Crystal & Case & Method & Remark & Isotropic ⁷³Ge hyperfine constant [MHz] & Uniaxial part (A∥ − A$_{iso}$)/2 of the Ge-73 hyperfine tensor [MHz] \\
\hline
bixbyite diindium trioxide & Mg incorporated on the In sublattice paired with Ge incorporated on the In sublattice, charge +1, spin 1/2, on the In site with 6 O at a mean 2.18 Å and the In site with 6 O at a mean 2.19 Å, about C1 symmetry, nucleus: Ge with 6 O at 1.91 to 1.98 Å, part of the defect, 5.12 Å from the atom with the most spin & DD-PBE0 on HSE06 geometries & a lower, rearranged state exists; the isotropic part lacks core polarization & 0.21 & -0.02 \\
corundum (aluminum(III) oxide) & Ge incorporated on the Al sublattice paired with Ge incorporated on the Al sublattice, charge -1, spin 1/2, about C1 symmetry, nucleus: Ge with 6 O at 2.05 to 2.31 Å, part of the defect, 3.43 Å from the atom with the most spin & HSE06 & this charge is never the stable one; the isotropic part lacks core polarization & -5.23 & -0.06 \\
zincblende SiGe & Cd incorporated on the Si sublattice, an ordered alloy, charge -1, spin 1/2, about Cs symmetry, nucleus: Ge with 3 Si at 2.36 to 2.39 Å and 1 Cd at 2.52 Å, 4.14 Å from the atom with the most spin, mean of 2 alike & PBEsol on HSE06 geometries & sensitive to the k-mesh; the isotropic part lacks core polarization & -2.83 & -1.79 \\
diamond-cubic germanium & substitutional Cu impurity, at the measured lattice, charge 0, spin 1/2, about Cs symmetry, nucleus: Ge with 4 Ge at 2.45 to 2.46 Å, 6.17 Å from the atom with the most spin, mean of 2 alike & r2SCAN on HSE06 geometries & probably depends on the cell's size; sensitive to the k-mesh; rough, as it's sensitive to the k-mesh; the isotropic part lacks core polarization & -4.64 & -1.93 \\